Simulation summary

Crystal & Space group & Case & Functional & Result \\
\hline
Pt$_3$Cu$_3$Ga$_2$ & No. 47 & at the lattice parameters of Ag$_3$Cu$_3$Ga$_2$ & PET-OMat-S (machine-learned potential) & bulk elastic modulus 113 GPa \\
RuCo8 & I4/mmm & on the lattice of RuIr8 & DFT (PBEsol) & DOS within ~0.2 eV of E$_F$ 1.318 states/eV per atom; spin polarization P close to the Fermi level -69.63 %; maximum local spin moment 2.006 Bohr magnetons \\